HSE12s gives the (11$\bar{2}$0) face of ZnBeTe$_{2}$ (space group P3m1) (slab thickness = 10.3 Å) (remark: doubtful: it includes the strain energy of another functional's geometry) a surface energy of 0.3 J/m².
DFT-r2SCAN gives Nb substituting for Ti in BiAlNi$_{2}$Ti$_{2}$ (space group I$\bar{4}$2d) (on 1 of 8 sublattice sites) a lattice constant a of 5.880 Å, a lattice constant c of 11.76 Å, a mean distance from the doped site to its 10 nearest neighbours of 2.790 Å and a change in volume per atom of 0.417 %.